crystal	case	functional	remark	initial-state O 1s BE shift vs. the overall O mean, averaged over the 4 atoms with 3 In and 1 Ga nearest neighbors [eV]	initial-state O 1s BE shift vs. the overall O mean, averaged over the 4 atoms with 3 In and 1 Zn nearest neighbors [eV]	initial-state O 1s BE shift vs. the overall O mean, averaged over the 9 atoms with 1 In and 2 Ga nearest neighbors [eV]	mean initial-state ΔE_B(O 1s) of the 15 atoms bonded to 1 In, 1 Ga and 1 Zn (vs. mean of all O) [eV]	mean initial-state ΔE_B(O 1s) of the 7 atoms bonded to 1 In, 1 Ga and 2 Zn (vs. mean of all O) [eV]	initial-state O 1s BE shift vs. the overall O mean, averaged over the 5 atoms with 1 In and 2 Zn nearest neighbors [eV]
amorphous InGaZnO4 of low density (5.24 g/cm³)	96 O atoms, defect-free, quenched sample 6	r2SCAN	not checked against measurements; a learned potential made the glass	0.30	0.19	0.23	-0.26	-0.05	-0.54